Computed values

1. Si0.5Ge0.5(100)-(2×1), each dimer atom carrying one H, after 2.4 HF per nm² have adsorbed, removal of one surface atom as SiF3(g), 1.23 nm² supercell: HSE06//r²SCAN+rVV10 (remark: not checked against measurements; a rebuilt layer, which a real surface needn't reach; an upper bound; one random arrangement of the alloy) minimum removal energy over the sites sampled, any ligands coming from the surface 2.92 eV
2. HCl/a-InGaZnO4 (coverage 7.7 nm⁻², clean starting surface), removal of one surface atom as H2O(g), 1.16 nm² supercell: r²SCAN+rVV10 (remark: not checked against measurements; a rebuilt layer, which a real surface needn't reach; an upper bound; one patch of a glass that a learned potential made) minimum removal energy over the sites sampled, any ligands coming from the surface 1.96 eV
3. C-doped tetragonal HfO2 (P42/nmc) with 3.12% of the cation sites substituted, zero external stress, random alloy modelled by one Hf31CO64 SQS: r²SCAN+rVV10 (remark: the tetragonal cell is distorted, and is tetragonal only on average) cell volume normalised by the number of cation sites 33.24 Å3
4. cubic cobalt monosilicide (P213), freestanding [110]-oriented nanowire, 0.81 nm in diameter,, 30 atoms per unit cell, composition Co15Si15, T = 300 K, transport along the wire axis: r²SCAN (remark: not checked against measurements; magnetic here, unlike the bulk, perhaps spuriously) ballistic conductance for a Fermi level shift of -0.2 eV 2.04 G₀, ballistic conductance for a Fermi level shift of -0.1 eV 1.13 G₀, ballistic conductance for a Fermi level shift of +0.1 eV 1.59 G₀, ballistic conductance for a Fermi level shift of +0.2 eV 1.69 G₀
5. YPdGe (Imm2), r2SCAN structure, axes a < c < b: r²SCAN ballistic-limit conductance per cross-sectional area, current crossing the (001) plane 0.211 ×10¹⁵ S/m², ballistic-limit conductance per cross-sectional area, current crossing the (100) plane 0.420 ×10¹⁵ S/m², ballistic-limit conductance per cross-sectional area, current crossing the (010) plane 0.200 ×10¹⁵ S/m², ballistic-limit conductance per cross-sectional area, current crossing the (110) plane 0.414 ×10¹⁵ S/m², ballistic-limit conductance per cross-sectional area, current crossing the (101) plane 0.381 ×10¹⁵ S/m², ballistic-limit conductance per cross-sectional area, current crossing the (011) plane 0.213 ×10¹⁵ S/m²
6. Br-passivated 2×1 Si(100) surface with each dimer atom capped by a single Br, one impact of a neutral 50 eV Ar atom, incident at 75° from the normal, on a line that passes 1.68 Å from Br 2.1 Å above the top and 0.29 Å from Br 2.1 Å above the top, slab at 0 K, depths below the host's highest atom, negative above it: r²SCAN molecular dynamics (remark: one trajectory, not a mean) projectile d_NN (t = 25.9 fs) 2.54 Å, projectile d_NN (t = 30.2 fs) 2.30 Å, projectile d_NN (t = 55.7 fs) 2.67 Å, projectile d_NN (t = 81.5 fs) 2.10 Å, projectile d_NN (t = 84.2 fs) 2.04 Å, projectile d_NN (t = 99.1 fs) 3.16 Å
7. Si30C10O55H30 supercell representing OSG (SiCOH) with 1 terminal methyl per 3 Si, one NO molecule, closest guest–host pair O···H at 2.44 Å, in one cell's bottleneck centred 1.8 Å from the nearest atom of the glass without the guest: r²SCAN+rVV10 (remark: the glass is a bond-switching model; the search can miss sites where the gas takes an electron or reacts; the top is approximate, as no saddle converged) jump length across the barrier 4.1 Å, largest net atomic displacement in the glass network on barrier crossing 1.1 Å
8. cubic tungsten (Im-3m), substitutional Si on the W site at the 1/2⟨111⟩ edge dislocation, b = 1/2⟨111⟩, ξ ∥ ⟨112⟩, (110) glide plane, defect repeated periodically every 7.7 Å along the line: RPBE on PBEsol geometries (remark: the same calculation in r2SCAN missed its lab check) E_b to the dislocation, positive if attractive 1.40 eV
9. amorphous In-Ga-Zn oxide (In:Ga:Zn = 5:1:3), Zn atom (bonded to 5 O at 1.95 to 2.19 Å), defect-free, quenched sample 4: r²SCAN with semicore states (remark: such values missed their lab check; a learned potential made the glass) ⁶⁷Zn quadrupole coupling constant (C_Q) 22.5 MHz
10. elementary step cyclo[CCH(O)CH2CH2CCHCH2CH2]* + O* -> cyclo[CCH(O)CH2CH2CCHCH2CH]* + OH* on the Rh(111) surface: r²SCAN+rVV10//rev-vdW-DF2 (remark: not checked against measurements; the slab's lower magnetic state isn't used) reaction energy for separately adsorbed reactants and products -0.15 eV
11. 4H-silicon carbide, barium at the carbon position (BaC), 2b site, 4 Si neighbours, mean distance 1.88 Å, μ_i = μ_i(elemental phase): HSE06 (remark: not checked against measurements) formation energy E_f of the defect with charge 0 for a Fermi level at the top of the valence band 13.34 eV, formation energy E_f of the defect with charge -1 for a Fermi level at the top of the valence band 15.67 eV, formation energy E_f of the defect with charge -2 for a Fermi level at the top of the valence band 18.28 eV
12. single H2O inserted into amorphous In-Ga-Zn oxide (1:1:2 cation ratio) as an intact molecule or an OH pair, at a site beside a void where it rests at charge 0 as two hydroxyls, with O bonded to Ga at 1.89 Å, Zn at 2.05 Å, and O bonded to Ga at 1.91 Å, In at 2.11 Å, Fermi level at the conduction band minimum, against water vapour: DD-PBE0 (remark: a learned potential made the glass; not checked against measurements, and a related check on crystals missed; without dispersion; one site in one model) formation energy of the defect in the 0 charge state -1.16 eV
13. pair of neutral He and Ne atoms in vacuum, lowest state found, impact parameter b = 0, vs. E_cm: scalar-relativistic LDA (remark: the same calculation in r2SCAN missed its lab check on noble gases' repulsion below 80 eV) closest-approach distance at 1000 eV 0.1389 Å, closest-approach distance at 3000 eV 0.0653 Å
14. single H2 molecule in an interstitial position in amorphous 3:1 In-Ga oxide, averaged over void-adjacent sites: DD-PBE0 + transition-state theory with r²SCAN prefactors (remark: a learned potential made the glass; not checked against measurements) lg of the lowest-barrier H2 hop rate in s⁻¹ at 100 °C and charge 0 2.1, lg of the lowest-barrier H2 hop rate in s⁻¹ at 250 °C and charge 0 5.1, lg of the lowest-barrier H2 hop rate in s⁻¹ at 400 °C and charge 0 6.7
15. borophosphosilicate glass with three B and two P to 14 Si (modelled as Si28B6P4O75), reaction B-O + NH3 → B-NH2 + H-O of one molecule with one B-O bond, at one 1.37 Å bond picked for a low transition state, with the attacked B bonded to 3 O, and the leaving O to 1 B and 1 Si at an angle of 144° to the bond: r²SCAN on r²SCAN+rVV10 geometries (remark: barely checked against measurements; the glass is a bond-switching model; other bonds change too; probably about 0.2 eV too low, to judge by coupled cluster on molecules; the highest of 3 saddles) energy of the transition state with respect to the separated reactants (free molecule and glass) 0.64 eV, E_a (from the molecule's lowest state next to the bond) 0.90 eV
16. electron attachment to an isolated La(SiH3)Cl2 molecule with dissociation into neutral LaCl2 and the SiH3⁻ anion: B2GP-PLYP-D3(BJ)//ωB97X-D3(BJ) (remark: not checked against measurements) 0 K thermochemical limit for the reaction 1.07 eV
17. RbGa7 (R-3m), r2SCAN structure: r²SCAN + Boltzmann transport with a constant mean free path (remark: this method missed its lab check; a component's sign depends on the scattering that is assumed; so anisotropic that a polycrystal's value can lie far from the mean) ordinary Hall coefficient R_0 at 295 K in a weak field parallel to a (negative for electron-like carriers) -73.6 ×10⁻¹⁰ m³/C, normal Hall coefficient at 295 K in a weak magnetic field parallel to c (negative for n-type conduction) -17.3 ×10⁻¹⁰ m³/C, ordinary R_H at 295 K (low-field limit, directional average, negative if electron-like) -54.8 ×10⁻¹⁰ m³/C
18. reaction SnH3(OH)(g) + e⁻ → SnH2(OH)⁺(g) + H(g) + 2e⁻: PBE0-D3(BJ)//ωB97X-D3(BJ) (remark: not checked against measurements) 0 K thermochemical limit for the reaction 10.51 eV
19. amorphous SiO2 with 2.1 OSiMe3 and 2.1 OH per nm², with adsorbed HfI4, molecular adsorption, coverage 0.69 nm⁻²: HSE06-D3//r²SCAN+rVV10 (remark: not checked against measurements; distant slab atoms move, so it may depend on the cell's size; one small patch, and a learned potential made the glass; the surface is metastable, as it has a lower form) binding energy to the surface (negative if bound) -1.73 eV
20. 3R-molybdenum disulphide (R3m), boron at the molybdenum position (BMo): DD-RSH-CAM (remark: this method missed its lab check on levels) no-phonon line energy for electron trapping by the defect in charge state 0 1.10 eV, structural relaxation energy after a defect of charge 0 captures an electron 0.08 eV, emission peak energy for radiative electron capture in charge state 0 1.02 eV, 300 K emission peak width (FWHM) for capture of a CBM electron by the 0 charge state 0.15 eV
21. HfZrO4 (Pc), Si on Hf's site, polar orthorhombic phase, Hf and Zr in alternate (001) planes, charge -1, spin 1/2, about C1 symmetry, nucleus: Hf with 7 O at 2.11 to 2.26 Å, 3.28 Å from the atom with the most spin: r²SCAN on HSE06 geometries (remark: the isotropic part lacks core polarization) ¹⁷⁷Hf isotropic hyperfine parameter a_iso 10.2 MHz, dipolar ¹⁷⁷Hf hyperfine coupling constant T (A∥ = a_iso + 2T) 0.76 MHz
22. the aqueous equilibrium [Ti(C2H3O2)(OH)3(H2O)] + C2H4O2 ⇌ [TiO(C2H3O2)2(H2O)2] + H2O, ligand, in any protonation state: acetate: ωB97M-V/SMD//B3LYP-D4 with 12 explicit outer waters (remark: not checked against measurements, and ωB97M-V/SMD's mean absolute error on binding constants is 1.8 log units) base-10 logarithm of the equilibrium constant at 25 °C 3.5, ΔG° of reaction at 25 °C -19.8 kJ mol⁻¹
23. reaction TiCl4* + SiI3* → TiCl3* + SiClI3* on Si-terminated C49-TiSi2(021) (axes a < c < b): harmonic transition-state theory on optB88-vdW//rev-vdW-DF2 (remark: the same calculation in rev-vdW-DF2 missed its lab check on barriers; the surface itself rearranges; an adsorbate has partly split; close to its periodic image, so may depend on the cell's size; DFT didn't follow the whole path) common logarithm of the rate constant of the forward reaction in s⁻¹ per site, at 200 °C and unit coverages 8.4, common logarithm of the rate constant of the forward reaction in s⁻¹ per site, at 300 °C and unit coverages 9.0, common logarithm of the rate constant of the forward reaction in s⁻¹ per site, at 400 °C and unit coverages 9.4
24. gas-phase reaction Ni(MeCp)(allyl) → Ni(allyl) + MeCp: a collision-limit estimate on r²SCAN-D4//PBE0-D3(BJ) (remark: not checked against measurements) log10 k_∞ (s⁻¹), upper bound, 200 °C -23.5, log10 k_∞ (s⁻¹), upper bound, 300 °C -15.9, log10 k_∞ (s⁻¹), upper bound, 400 °C -10.5